Calculated properties

Q: What does HSE06 on r2SCAN geometries give for the four-layer hexagonal inclusion on (111) in carborundum (space group F-43m) (both interfaces combined)?
A: The fault-induced potential step ΔV (electron potential energy), crossing towards the cation face is 0.505 eV.